Calculated properties

| Crystal | Space group | Case | experiment | Theory | Remark | Result |
|---|---|---|---|---|---|---|
| rhombohedral bismuth | - | substitutional Sn, 1 out of 32 | - | PET-MAD-S 1.6 (machine-learned potential) | - | substitution energy E$_{sub}$ 0.3 eV |
| V3GaO8 | Cm | Ti substituting for V (site 1 of 3), 11.1% Ti | - | r2SCAN meta-GGA | - | net spin magnetisation per cell 5 μB; largest single-site spin moment (m$_{max}$) 0.869 μB |
| (100) Zr$_{6}$MoRh surface | I4/mmm, tetragonal | 11.6 Å slab | - | BEEF-vdW | - | DOS within ~0.2 eV of E$_{F}$ 1.182 states/eV per atom |
| SnP$_{2}$O$_{6}$F$_{2}$ | P$\bar{3}$, trigonal | Ge replacing P, 1 out of 6 | - | DD-r²SCANH | - | calculated largest spacing between adjacent energy levels near the Fermi level 5.722 eV; calculated energy gap between occupied and unoccupied states 2.200 eV; net spin magnetisation per cell 1 μB; largest single-site spin moment (m$_{max}$) 0.305 μB |
| Sc2Rh5P2 | P4/mmm | neutral Sc interstitial, 36-atom cell, from the pure elements | - | PET-OMat-S (machine-learned potential) | - | E$_{f}$ 3.5 eV |
| Ni$_{2}$CuAl$_{4}$ | R3m, rhombohedral | - | - | PET-OMat-S (machine-learned potential) | - | bulk modulus B 118 GPa |
| Fe$_{2}$Co$_{3}$Pt$_{2}$ | C2/m, monoclinic | - | - | r2SCAN meta-GGA | doubtful: it relaxed to a cell whose proportions differ from the given one's by over 8% | enthalpy of formation -0.1 eV/atom |
| (110) LiZrPtGa surface | F$\bar{4}$3m, cubic | 6.7 Å slab | - | r²SCAN+rVV10 | - | surface energy σ 1.9 J m⁻² |
| In$_{6}$AlP$_{7}$ | R3m, rhombohedral | Zn replacing In (site 4 of 6), 16.7% Zn doping | - | DFT-LDA | - | calculated largest spacing between adjacent energy levels near the Fermi level 0.353 eV; calculated energy gap between occupied and unoccupied states 0.000 eV |
| (100) SrRhGe$_{3}$ surface | I4mm, tetragonal | 8.8 Å slab | - | r2SCAN meta-GGA | - | average nearest-neighbour interatomic distance 2.600 Å; slab thickness between the outermost nuclei 6.680 Å; separation of the closest pair of atoms 2.397 Å |
| Mg$_{3}$La$_{4}$Y | P4/mmm, tetragonal | - | - | OFR2 | - | DOS within ~0.4 eV of E$_{F}$ 1.242 states/eV per atom |
| Ca3MnN4 | Pmn21 | - | - | HSE06 hybrid DFT | - | DOS within ~0.4 eV of E$_{F}$ 0.004 states/eV per atom; largest single-site spin moment (m$_{max}$) 0.983 μB |
| Ca$_{4}$Au$_{2}$Ge | R$\bar{3}$m, rhombohedral | Na replacing Ca (5-fold site), 25% Na doping | - | rMS-RPBEl | doubtful: the average over energy may be far from the value at the Fermi level itself, and can even change the other way | DOS within ~0.4 eV of E$_{F}$ 0.356 states/eV per atom |
| (0001) cadmium oxide surface | P6$_{3}$/mmc, hexagonal | 7.1 Å slab | bulk CdO (rocksalt, Fm-3m): smallest direct gap = 2.35 eV (direct optical gap) | HSE12 | - | calculated lowest direct bandgap 2.126 eV |
| Cs2RbFeF6 | Fm-3m | - | - | PBEsol+SOC | - | net magnetic moment μ 0.5 μ_B/atom |
| UCrO4 | P21/c | (001) surface, 10.7 Å film | - | r2SCAN meta-GGA | doubtful: it includes the strain energy of another functional's geometry | surface energy σ 1.2 J m⁻² |
| YTi$_{2}$Pd$_{9}$ | P4/mmm, tetragonal | neutral Ti-on-Pd antisite (site 2 of 4), supercell size: 24 atoms | - | HSE06 hybrid DFT | - | DOS within ~0.4 eV of E$_{F}$ 0.372 states/eV per atom |
| Nb$_{3}$AgHg | Fmm2, orthorhombic | - | - | r²SCAN+SOC | - | calculated band gap E$_{g}$ 0.0 eV |
| Ag$_{2}$CdSnS$_{4}$ | Pmn2$_{1}$, orthorhombic | - | - | DFT (PBEsol) | - | calculated band gap E$_{g}$ 0.2 eV |
| Ni3Cu2Al5 | Cmmm | - | - | DFT (PBEsol) | - | enthalpy of formation -0.5 eV/atom |
| Y$_{4}$Au$_{3}$Al | Pmm2, orthorhombic | - | - | MS-B86bl | - | DOS within ~0.4 eV of E$_{F}$ 0.820 states/eV per atom |
| La$_{2}$RhGa | P2$_{1}$/m, monoclinic | - | - | DFT (PBEsol) | - | enthalpy of formation -0.6 eV/atom |
| (10$\bar{1}$0) Na$_{3}$Ba$_{3}$PBi$_{2}$ surface | P$\bar{6}$2m, hexagonal | 21.7 Å slab | - | DFT (PBEsol) | - | ionisation energy 2.9 eV |
| (10$\bar{1}$0) Pd$_{6}$Ge$_{2}$As surface | P$\bar{6}$2m, hexagonal | 17.8 Å slab | - | HSE06 hybrid DFT | - | DOS within ~0.2 eV of E$_{F}$ 0.176 states/eV per atom |